DFT-r2SCAN predicts that the (10-10) surface of YCo(CN)6 [P63/mmc] (no spin) has an ionization energy of 7.29 eV.
r2SCAN+rVV10 predicts that the (0001) face of AlSiSe3 [P-31m] has an ionization energy of 6.18 eV.
r2SCAN+rVV10 gives the (001) face of HfSeI [P4_2/mmc] an ionization energy of 4.37 eV.
DFT-r2SCAN gives the (100) face of BiBO3 [P2_1/c] an ionization energy of 5.95 eV.
r2SCAN+rVV10 predicts that the (010) face of AgZnInSe3 [Cm] has an ionization energy of 5.74 eV.
DFT-r2SCAN gives the (11-20) face of InGaAsP [R3m] an ionization energy of 5.13 eV.
DFT-r2SCAN gives the (10-1) face of Bi4MgO8 [P-1] an ionization energy of 4.41 eV.
r2SCAN+D4 gives the (10-1) face of AgHgBr3 [P2_1/m] an ionization energy of 6.23 eV.
DFT-r2SCAN gives the (01-12) face of corundum-type In2O3 an ionization energy of 6.17 eV. As measured, In2O3 (Ia-3) has an ionisation energy of 8.15 eV.
DFT-r2SCAN predicts that the (11-20) surface of Sr24Hf5TiO36 [P-3] has an ionization energy of 4.02 eV.
DFT-r2SCAN predicts that the (10-2) face of Y2Si2O7 [P2_1/c] has an ionization energy of 6.32 eV.
DFT-r2SCAN predicts that the (001) face of kusachiite (Bi2CuO4) has an ionization energy of 4.91 eV.